HfMn12 in C2 by DFT-r2SCAN -> N(EF) with SOC 0.54 per eV per atom, E_coh (SOC) 3.42 eV atom⁻¹
Mg3Pt3In in R-3m by DFT-r2SCAN -> N(EF) with SOC 0.42 per eV per atom
BaAgInSn2 in I4mm by DFT-r2SCAN -> N(EF) with SOC 0.35 per eV per atom
MoPt4 in I4/m by DFT-r2SCAN -> N(EF) with SOC 0.79 per eV per atom
Ir2AgSn4 in R-3m by DFT-r2SCAN -> N(EF) with SOC 0.41 per eV per atom
Hf2FeRh in Fm-3m by DFT-r2SCAN -> N(EF) with SOC 0.46 per eV per atom, E_coh (SOC) 6.01 eV atom⁻¹
UAm2N4 in Pbam by DFT-r2SCAN -> N(EF) with SOC 0.95 per eV per atom
YPd9Au2 in P4/mmm by DFT-r2SCAN -> N(EF) with SOC 0.91 per eV per atom
Li4Pt2CdZn in P-4m2 by DFT-r2SCAN -> N(EF) with SOC 0.26 per eV per atom
Y2AuSn in P21/m by DFT-r2SCAN -> N(EF) with SOC 0.72 per eV per atom
Pt2Zn3Sn2 in P63/mmc by DFT-r2SCAN -> N(EF) with SOC 0.26 per eV per atom
full-Heusler Ba2HgSn by DFT-r2SCAN -> N(EF) with SOC 0.003 per eV per atom
RhIrPt2 in Pmm2 by DFT-r2SCAN -> N(EF) with SOC 1.27 per eV per atom, E_coh (SOC) 5.48 eV atom⁻¹
Sc2Hf2Zr in R-3m by DFT-r2SCAN -> N(EF) with SOC 1.26 per eV per atom, E_coh (SOC) 5.05 eV atom⁻¹
HfMo2 in I4/mmm by DFT-r2SCAN -> N(EF) with SOC 0.63 per eV per atom
Pd5Cu6Au in Immm by DFT-r2SCAN -> N(EF) with SOC 0.26 per eV per atom
Y4PTe2S in P2/m by r²SCAN+rVV10 -> N(EF) with SOC 0.36 per eV per atom
Mg5Sn2 in Cmcm by DFT-r2SCAN -> N(EF) with SOC 0.36 per eV per atom
VMoRuPt in Pmmm by DFT-r2SCAN -> N(EF) with SOC 0.73 per eV per atom
La2ZrTiIr2 in Ibam by DFT-r2SCAN -> N(EF) with SOC 1.06 per eV per atom, E_coh (SOC) 5.86 eV atom⁻¹
Y2PtSn in P21/m by DFT-r2SCAN -> N(EF) with SOC 0.26 per eV per atom
Ce2ThSi6 in P6/mmm by DFT-r2SCAN -> N(EF) with SOC 0.68 per eV per atom
Sc3Co2NiSn3 in P-62m by DFT-r2SCAN -> N(EF) with SOC 0.46 per eV per atom
PuCm6O12 in R-3 by r²SCAN+U -> N(EF) with SOC 0.41 per eV per atom